We ran PBEsol on LiNbCl6 (R-3) and found that its hole effective mass m_h* harmonically averaged over directions is 1.307 mₑ.